compound	space group	functional	formation energy [eV per atom]
CuAu2GeP2	Pc	r²SCAN+rVV10	-0.1
Li4O(O2)	Fddd, no. 70	r²SCAN	-1.7
Ni3Ir7	C2/m	r²SCAN	0.1
Ge2SiO6	Pnnm, no. 58	HSE	-2.0